With EAM (force field), we obtain for cubic Cu₂AuAl intermetallic (Fm-3m, No. 225) (remark: doubtful: the cell is unstable against strain in DFT) an elastic constant C11 of 79.33 GPa, an elastic constant C12 of 98.96 GPa and an elastic constant C44 of 55.28 GPa. With MACE-MPA-0 (machine-learned potential), we obtain for trigonal BaO₆SnSrV (P3m1, No. 156) an elastic constant C11 of 92.21 GPa, an elastic constant C12 of 35.41 GPa, an elastic constant C13 of 18.96 GPa, an elastic constant C33 of 222.5 GPa and an elastic constant C44 of -16.89 GPa. Calculations on tetragonal TiAuAg₂ intermetallic (P4/mmm, No. 123) with EAM (force field) yield an elastic constant C11 of 119.8 GPa, an elastic constant C12 of 138.2 GPa, an elastic constant C13 of 119.1 GPa, an elastic constant C33 of 127.3 GPa and an elastic constant C44 of 55.30 GPa. Calculations on tetragonal tin zinc oxide (SnZnO₂) (P4mm, No. 99) with PBE+D3(BJ) (remark: doubtful: the cell is unstable against strain in DFT) yield an elastic constant C11 of 90.61 GPa, an elastic constant C12 of 83.84 GPa, an elastic constant C13 of 9.58 GPa, an elastic constant C33 of 20.37 GPa and an elastic constant C44 of -5.14 GPa. With PBE, we obtain for cubic lithium oxide (Li₂O) (Pn-3m, No. 224) (remark: doubtful: the cell is unstable against strain in DFT) an elastic constant C11 of 45.38 GPa, an elastic constant C12 of 52.30 GPa and an elastic constant C44 of 32.24 GPa. With PET-MAD-S 1.6 (machine-learned potential), we obtain for rhombohedral sodium indium hydride (NaInH₄) (R-3m, No. 166) an elastic constant C11 of 46.47 GPa, an elastic constant C12 of 40.12 GPa, an elastic constant C13 of 23.90 GPa, an elastic constant C33 of 57.61 GPa and an elastic constant C44 of 28.56 GPa. With PET-MAD-S 1.6 (machine-learned potential), we obtain for rhombohedral As₃F₃Ga₂In₂ (R3, No. 146) an elastic constant C11 of 84.14 GPa, an elastic constant C12 of 40.62 GPa, an elastic constant C13 of 18.46 GPa, an elastic constant C33 of 35.76 GPa and an elastic constant C44 of -7.92 GPa. With SevenNet-l3i5 (machine-learned potential), we obtain for rhombohedral AgPd₂Sn intermetallic (R3m, No. 160) an elastic constant C11 of 173.8 GPa, an elastic constant C12 of 128.2 GPa, an elastic constant C13 of 93.31 GPa, an elastic constant C33 of 136.4 GPa and an elastic constant C44 of 8.86 GPa. With PET-OMAD-S (machine-learned potential), we obtain for Ag3CuCl4 (R-3m) an elastic constant C11 of 25.00 GPa, an elastic constant C12 of 90.34 GPa, an elastic constant C13 of 55.64 GPa, an elastic constant C33 of 76.72 GPa and an elastic constant C44 of 11.67 GPa. Calculations on CaZrPd4Bi2 (R-3m) with PET-MAD-S 1.6 (machine-learned potential) yield an elastic constant C11 of 121.3 GPa, an elastic constant C12 of 76.68 GPa, an elastic constant C13 of 33.01 GPa, an elastic constant C33 of 61.26 GPa and an elastic constant C44 of -0.19 GPa. With revPBE, we obtain for Ti (Im-3m) (remark: doubtful: the cell is unstable against strain in DFT) an elastic constant C11 of 91.14 GPa, an elastic constant C12 of 111.6 GPa and an elastic constant C44 of 43.18 GPa. Calculations on tetragonal GePd₂Si (P4/mmm, No. 123) with PET-OMat-S (machine-learned potential) yield an elastic constant C11 of 174.0 GPa, an elastic constant C12 of 114.6 GPa, an elastic constant C13 of 82.71 GPa, an elastic constant C33 of 104.0 GPa and an elastic constant C44 of -3.03 GPa. Calculations on B2 NiSi (Pm-3m, No. 221) with SevenNet-l3i5 (machine-learned potential) yield an elastic constant C11 of 160.6 GPa, an elastic constant C12 of 205.8 GPa and an elastic constant C44 of 41.35 GPa. With PET-OMat-S (machine-learned potential), we obtain for trigonal Ba₂S₆SiV (P-3m1, No. 164) an elastic constant C11 of 80.72 GPa, an elastic constant C12 of 30.04 GPa, an elastic constant C13 of 14.52 GPa, an elastic constant C33 of 95.46 GPa and an elastic constant C44 of -6.58 GPa. Calculations on CuScF4 (R-3m) with SevenNet-0 (machine-learned potential) yield an elastic constant C11 of 120.4 GPa, an elastic constant C12 of 72.96 GPa, an elastic constant C13 of 47.57 GPa, an elastic constant C33 of 81.97 GPa and an elastic constant C44 of -122.0 GPa. Calculations on cubic copper tin oxide (Cu₂SnO₄) (Fd-3m, No. 227) with SevenNet-l3i5 (machine-learned potential) yield an elastic constant C11 of 147.8 GPa, an elastic constant C12 of 173.0 GPa and an elastic constant C44 of 52.72 GPa. With SevenNet-l3i5 (machine-learned potential), we obtain for Cu4SnSiO8 (F-43m) an elastic constant C11 of -21.51 GPa, an elastic constant C12 of 243.4 GPa and an elastic constant C44 of 40.40 GPa. With MACE-MPA-0 (machine-learned potential), we obtain for cubic AgNi₂In intermetallic (F-43m, No. 216) an elastic constant C11 of 108.6 GPa, an elastic constant C12 of 123.5 GPa and an elastic constant C44 of 46.58 GPa. With SevenNet-0 (machine-learned potential), we obtain for rhombohedral sodium lanthanum iron oxide (NaLa₂FeO₆) (R-3, No. 148) an elastic constant C11 of 113.8 GPa, an elastic constant C12 of 52.76 GPa, an elastic constant C13 of 32.63 GPa, an elastic constant C33 of 113.5 GPa and an elastic constant C44 of 6.12 GPa. Calculations on rhombohedral C₅Si₄Zr (R3m, No. 160) with PET-OMAD-S (machine-learned potential) yield an elastic constant C11 of 376.8 GPa, an elastic constant C12 of 99.19 GPa, an elastic constant C13 of 77.91 GPa, an elastic constant C33 of 426.1 GPa and an elastic constant C44 of -148.4 GPa. Calculations on OsIrGe (P4/nmm) with SevenNet-l3i5 (machine-learned potential) yield an elastic constant C11 of 290.1 GPa, an elastic constant C12 of 275.0 GPa, an elastic constant C13 of 180.5 GPa, an elastic constant C33 of 382.2 GPa and an elastic constant C44 of -42.20 GPa. With PBE, we obtain for cubic O₄TeZn (F-43m, No. 216) an elastic constant C11 of 57.05 GPa, an elastic constant C12 of 54.09 GPa and an elastic constant C44 of 0.19 GPa. With PBE, we obtain for tetragonal barium cadmium bismuth fluoride (BaCdBiF) (P4/nmm, No. 129) (remark: doubtful: the cell is unstable against strain in DFT) an elastic constant C11 of 75.91 GPa, an elastic constant C12 of 17.37 GPa, an elastic constant C13 of 24.72 GPa, an elastic constant C33 of 38.70 GPa and an elastic constant C44 of -8.49 GPa. Calculations on tetragonal tantalum iodide (TaI₄) (P4/mcc, No. 124) with PBEsol yield an elastic constant C11 of 5.20 GPa, an elastic constant C12 of -0.14 GPa, an elastic constant C13 of 0.10 GPa, an elastic constant C33 of 79.50 GPa and an elastic constant C44 of -1.23 GPa. Calculations on rhombohedral strontium zirconium palladium phosphide (SrZrPd₂P₂) (R3m, No. 160) with PET-OMat-S (machine-learned potential) yield an elastic constant C11 of 137.9 GPa, an elastic constant C12 of 61.99 GPa, an elastic constant C13 of 58.23 GPa, an elastic constant C33 of 95.56 GPa and an elastic constant C44 of -3.96 GPa. With MACE-MPA-0+D3(BJ) (machine-learned potential), we obtain for Cs5SeCl3 (P-62m) an elastic constant C11 of 17.42 GPa, an elastic constant C12 of 16.87 GPa, an elastic constant C13 of 6.16 GPa, an elastic constant C33 of 23.86 GPa and an elastic constant C44 of -5.16 GPa. Calculations on hexagonal Au₂AgSn intermetallic (P-6m2, No. 187) with PET-OMat-S (machine-learned potential) yield an elastic constant C11 of 73.58 GPa, an elastic constant C12 of 73.05 GPa, an elastic constant C13 of 65.18 GPa, an elastic constant C33 of 137.9 GPa and an elastic constant C44 of 22.48 GPa. Calculations on RbCuVN2 (P-4m2) with MACE-MPA-0 (machine-learned potential) yield an elastic constant C11 of 126.7 GPa, an elastic constant C12 of 65.54 GPa, an elastic constant C13 of 16.04 GPa, an elastic constant C33 of 75.34 GPa and an elastic constant C44 of -24.46 GPa. With PBEsol, we obtain for rhombohedral BN₂Sc (R-3m, No. 166) (remark: doubtful: the cell is unstable against strain in DFT) an elastic constant C11 of 273.8 GPa, an elastic constant C12 of 365.1 GPa, an elastic constant C13 of 130.0 GPa, an elastic constant C33 of 556.6 GPa and an elastic constant C44 of -12.21 GPa. With PET-OMat-S (machine-learned potential), we obtain for rhombohedral ReFePt₄Ga₂ intermetallic (R-3m, No. 166) an elastic constant C11 of 232.6 GPa, an elastic constant C12 of 206.9 GPa, an elastic constant C13 of 157.7 GPa, an elastic constant C33 of 189.9 GPa and an elastic constant C44 of -7.06 GPa. With PET-OMat-S (machine-learned potential), we obtain for rhombohedral GeN₂Sn (R3m, No. 160) an elastic constant C11 of 204.0 GPa, an elastic constant C12 of 63.49 GPa, an elastic constant C13 of -0.82 GPa, an elastic constant C33 of -1.63 GPa and an elastic constant C44 of -0.15 GPa. With MACE-MPA-0 (machine-learned potential), we obtain for tetragonal cesium platinum fluoride (Cs₃PtF₅) (P4/mbm, No. 127) an elastic constant C11 of 27.74 GPa, an elastic constant C12 of 17.02 GPa, an elastic constant C13 of 15.53 GPa, an elastic constant C33 of 36.40 GPa and an elastic constant C44 of -2.04 GPa.